Simulation summary

Within r²SCAN+rVV10, the reaction H2S(g) → S(surface) + H2(g) on TiN (100) surface, bare before adsorption, with 16.8 × 10¹⁴ S atoms/cm² adsorbed (0.71 nm^2 surface supercell) (remark: not checked against measurements; a rebuilt layer, which a real surface needn't reach; the slab may be too thin) is found to have an avg. reaction energy, zero to current coverage of -0.12 eV.
The reaction H(surface) + 1/2 Cl2(g) → Cl(surface) + 1/2 H2(g) on Ge(110):H, one H on each top Ge atom, after substituting Cl for 2.2 H per nm² (1.36 nm^2 surface supercell) was studied in RPBE//r²SCAN+rVV10 (remark: r2SCAN+rVV10 missed its lab check on metals), where its avg. reaction energy, zero to current coverage equals -1.38 eV.
The reaction HCl(g) → HCl(surface, split or whole) on H-passivated 4H-SiC(0001), one H on each outermost Si, after 4.1 HCl per nm² have been taken up (0.98 nm^2 surface supercell) was studied in r²SCAN+rVV10 (remark: this method missed its lab check on metals; a rebuilt layer, which a real surface needn't reach; on the hexagonally stacked one of this polytype's two terraces), where its avg. reaction energy, zero to current coverage equals -0.68 eV.
The reaction N(g) → N(surface) on Al(100) surface carrying 9.4 adsorbed nitrogen atoms per nm², with no termination before adsorption (1.27 nm^2 surface supercell) was studied in r²SCAN+rVV10 (remark: this method missed its lab check; a rebuilt layer, which a real surface needn't reach), where its avg. reaction energy, zero to current coverage equals -6.89 eV.
Within RPBE//r²SCAN+rVV10, the reaction H2S(g) → S(surface) + H2(g) on Ir(100) surface carrying 6.8 adsorbed sulfur atoms per nm², with no termination before adsorption (1.18 nm^2 surface supercell) (remark: r2SCAN+rVV10 missed its lab check) is found to have an avg. reaction energy, zero to current coverage of -2.01 eV.
The reaction H(g) → H(surface) on restructured bare (0001) surface of β-Si3N4 following adsorption of 18.7 hydrogen atoms per square nanometer (1.50 nm^2 surface supercell) was studied in rev-vdW-DF2//r²SCAN+rVV10 (remark: not checked against measurements; a rebuilt layer, which a real surface needn't reach; its edge-sharing tetrahedra may be unusually reactive), where its avg. reaction energy, zero to current coverage equals -3.10 eV.
Within r²SCAN+rVV10, the reaction HCl(g) → HCl(surface, split or whole) on hydroxylated monoclinic ZrO2(001) with 7.5×10¹⁴ bridging OH/cm², after adsorbing 1.9×10¹⁴ HCl/cm² (1.07 nm^2 surface supercell) (remark: not checked against measurements) is found to have an avg. reaction energy, zero to current coverage of -1.63 eV and an average reaction energy from 0.9 per nm² to this coverage of -1.68 eV.
Within HSE06//r²SCAN+rVV10, the reaction HCl(g) → HCl(surface, split or whole) on reconstructed α-cristobalite SiO2(101) with NH2, after adsorbing 3.7 HCl per nm² (1.63 nm^2 surface supercell) (remark: not checked against measurements; the surface is metastable, as it has a lower form) is found to have an avg. reaction energy, zero to current coverage of -0.81 eV and an average reaction energy from 2.5 per nm² to this coverage of -0.77 eV.
Within RPBE//r²SCAN+rVV10, the reaction Br(g) → Br(surface) on Mo(211) surface carrying 1.0 adsorbed bromine atoms per nm², with no termination before adsorption (0.97 nm^2 surface supercell) (remark: r2SCAN+rVV10 missed its lab check; r2SCAN+rVV10's magnetism here may be an artefact) is found to have an avg. reaction energy, zero to current coverage of -3.77 eV.
Within rev-vdW-DF2//r²SCAN+rVV10, the reaction H2S(g) → S(surface) + H2(g) on Nb(110) surface carrying 4.3 adsorbed sulfur atoms per nm², with no termination before adsorption (0.92 nm^2 surface supercell) (remark: r2SCAN+rVV10 missed its lab check) is found to have an avg. reaction energy, zero to current coverage of -3.37 eV.
Within r²SCAN+rVV10, the reaction HBr(g) → HBr(surface, split or whole) on initially clean monoclinic HfO2(-111) with 6.9 HBr per nm² adsorbed (1.31 nm^2 surface supercell) (remark: not checked against measurements; a rebuilt layer, which a real surface needn't reach) is found to have an average reaction energy from 5.3 per nm² to this coverage of -0.49 eV.
The reaction H2O(g) → O(surface) + H2(g) on diamond(100)-(2×1), with one H on each dimer atom, after adsorbing 1.0 O per nm² (1.01 nm^2 surface supercell) was studied in rev-vdW-DF2//r²SCAN+rVV10 (remark: r2SCAN+rVV10 missed its lab check on metals; a rebuilt layer, which a real surface needn't reach), where its avg. reaction energy, zero to current coverage equals 0.74 eV.
Within RPBE//r²SCAN+rVV10, the reaction N(surface) + 3 HF(g) → 3 F(surface) + NH3(g) on GaN(0001), with three F for every four top Ga atoms, after replacing 1.0 N per nm² by 3 F each (1.05 nm² cell) (remark: not checked against measurements; a rebuilt layer, which a real surface needn't reach; the polar slab has an unscreened field) is found to have an avg. reaction energy, zero to current coverage of -1.81 eV.
The reaction 1/2 H2(g) → H(surface) on Co(0001) surface carrying 4.8 adsorbed hydrogen atoms per nm², with no termination before adsorption (0.63 nm^2 surface supercell) was studied in r²SCAN+rVV10 (remark: this method missed its lab check), where its avg. reaction energy, zero to current coverage equals -0.63 eV and its average reaction energy from 1.6 per nm² to this coverage equals -0.62 eV.
Within rev-vdW-DF2//r²SCAN+rVV10, the reaction 1/2 Br2(g) → Br(surface) on C54-TiSi2(001), restructured from the clean surface, after adsorbing 5.1 Br per nm² (1.57 nm^2 surface supercell) (remark: not checked against measurements; a rebuilt layer, which a real surface needn't reach) is found to have an avg. reaction energy, zero to current coverage of -2.39 eV and an average reaction energy from 3.8 per nm² to this coverage of -2.46 eV.
Within RPBE//r²SCAN+rVV10, the reaction HF(g) → HF(surface, split or whole) on initially clean (010) facet of α-phase MoO3 with HF adsorbed to a surface density of 10.8 × 10¹⁴ molecules/cm² (1.29 nm^2 surface supercell) (remark: not checked against measurements; a rebuilt layer, which a real surface needn't reach; the slab may be too thin) is found to have an avg. reaction energy, zero to current coverage of -0.26 eV and an average reaction energy from 7.0 per nm² to this coverage of -0.16 eV.
Within r²SCAN+rVV10, the reaction NH3(g) → N(surface) + 3/2 H2(g) on initially bare W(110), after adsorbing 7.1 N per nm² (0.85 nm² cell) (remark: this method missed its lab check) is found to have an avg. reaction energy, zero to current coverage of -1.03 eV.
Within rev-vdW-DF2//r²SCAN+rVV10, the reaction HCl(g) → Cl(surface) + 1/2 H2(g) on In0.5Ga0.5As (110) surface, bare before adsorption, with 12.3 × 10¹⁴ Cl atoms/cm² adsorbed (1.46 nm^2 surface supercell) (remark: r2SCAN+rVV10 missed its lab check on metals; a rebuilt layer, which a real surface needn't reach; the alloy is an ordered stand-in) is found to have an avg. reaction energy, zero to current coverage of -0.67 eV.
Within rev-vdW-DF2//r²SCAN+rVV10, the reaction Cl(g) → Cl(surface) on initially bare Ta(110), after adsorbing 3.3 Cl per nm² (0.92 nm² cell) (remark: r2SCAN+rVV10 missed its lab check) is found to have an avg. reaction energy, zero to current coverage of -4.83 eV.
The reaction HCl(g) → Cl(surface) + 1/2 H2(g) on Pd(100) surface carrying 9.9 adsorbed chlorine atoms per nm², with no termination before adsorption (1.21 nm^2 surface supercell) was studied in rev-vdW-DF2//r²SCAN+rVV10 (remark: r2SCAN+rVV10 missed its lab check; its electronic state is in doubt; r2SCAN+rVV10's magnetism here may be an artefact), where its avg. reaction energy, zero to current coverage equals -0.53 eV.
The reaction O(surface) + F2(g) → 2 F(surface) + 1/2 O2(g) on fluorinated β-Ga2O3(010) after reconstruction, featuring terminal and bridging F, where each of 2.2 O per nm² is replaced by 2 F (1.37 nm^2 surface supercell) was studied in RPBE//r²SCAN+rVV10 (remark: not checked against measurements; a rebuilt layer, which a real surface needn't reach), where its avg. reaction energy, zero to current coverage equals -3.94 eV.
Within RPBE//r²SCAN+rVV10, the reaction O(surface) + Cl2(g) → 2 Cl(surface) + 1/2 O2(g) on initially clean monoclinic WO3(001) with 5.5 O per nm² each replaced by 2 Cl (1.08 nm^2 surface supercell) (remark: not checked against measurements; a rebuilt layer, which a real surface needn't reach) is found to have an avg. reaction energy, zero to current coverage of 1.14 eV.
Within RPBE//r²SCAN+rVV10, the reaction F(g) → F(surface) on ZrN (100) surface, bare before adsorption, with 19.1 × 10¹⁴ F atoms/cm² adsorbed (0.84 nm^2 surface supercell) (remark: not checked against measurements; a rebuilt layer, which a real surface needn't reach; the slab may be too thin) is found to have an avg. reaction energy, zero to current coverage of -4.89 eV.
The reaction HF(g) → F(surface) + 1/2 H2(g) on GaAs (110) surface, bare before adsorption, with 3.0 × 10¹⁴ F atoms/cm² adsorbed (1.35 nm^2 surface supercell) was studied in r²SCAN+rVV10 (remark: this method missed its lab check on metals; a rebuilt layer, which a real surface needn't reach), where its avg. reaction energy, zero to current coverage equals -0.83 eV.
Within HSE06//r²SCAN+rVV10, the reaction O(surface) + F2(g) → 2 F(surface) + 1/2 O2(g) on initially bare SrO-terminated tetragonal SrTiO3(001) surface with 2 F in place of each of 0.8 O per nm² (1.21 nm^2 surface supercell) (remark: not checked against measurements) is found to have an avg. reaction energy, zero to current coverage of -5.82 eV.
The reaction N(g) → N(surface) on 3.6 N atoms nm⁻² on initially bare CoSi2(111) ending in a Si-Co-Si trilayer (1.10 nm^2 surface supercell) was studied in RPBE//r²SCAN+rVV10 (remark: not checked against measurements; a rebuilt layer, which a real surface needn't reach; this coverage is unstable against its neighbours, or a lower structure was missed), where its avg. reaction energy, zero to current coverage equals -4.91 eV.
The reaction HF(g) → HF(surface, split or whole) on rearranged form of fluorinated hexagonal La2O3(0001), with F, after adsorbing 0.8 HF per nm² (1.20 nm^2 surface supercell) was studied in rev-vdW-DF2//r²SCAN+rVV10 (remark: not checked against measurements; a rebuilt layer, which a real surface needn't reach), where its avg. reaction energy, zero to current coverage equals -1.05 eV.
The reaction 1/2 H2(g) → H(surface) on wurtzite ZnO(10-10) with 8.9 H/nm² adsorbed on the bare surface (1.34 nm^2 surface supercell) was studied in r²SCAN+rVV10 (remark: not checked against measurements), where its average reaction energy from 6.0 per nm² to this coverage equals -0.27 eV.
The reaction HI(g) → I(surface) + 1/2 H2(g) on initially clean Si(100)-p(2×2) with buckled dimers after adsorption of 8.5 I atoms per nm² (1.18 nm^2 surface supercell) was studied in RPBE//r²SCAN+rVV10 (remark: r2SCAN+rVV10 missed its lab check on metals; a rebuilt layer, which a real surface needn't reach), where its avg. reaction energy, zero to current coverage equals -0.83 eV.
The reaction HF(g) → F(surface) + 1/2 H2(g) on Ag(100) surface carrying 12.0 adsorbed fluorine atoms per nm², with no termination before adsorption (1.33 nm^2 surface supercell) was studied in RPBE//r²SCAN+rVV10 (remark: r2SCAN+rVV10 missed its lab check; a rebuilt layer, which a real surface needn't reach), where its avg. reaction energy, zero to current coverage equals 0.66 eV.
The reaction H2O(g) → O(surface) + H2(g) on Rh(111) surface carrying 5.4 adsorbed oxygen atoms per nm², with no termination before adsorption (0.75 nm^2 surface supercell) was studied in rev-vdW-DF2//r²SCAN+rVV10 (remark: r2SCAN+rVV10 missed its lab check; r2SCAN+rVV10's magnetism here may be an artefact), where its avg. reaction energy, zero to current coverage equals 0.35 eV.
Within rev-vdW-DF2//r²SCAN+rVV10, the reaction H2O(g) → O(surface) + H2(g) on (100) face of cubic TaN carrying 5.2 adsorbed oxygen atoms per nm², with no adsorbates beforehand (0.77 nm^2 surface supercell) (remark: not checked against measurements; a rebuilt layer, which a real surface needn't reach; the starting surface has a lower form) is found to have an avg. reaction energy, zero to current coverage of -1.55 eV.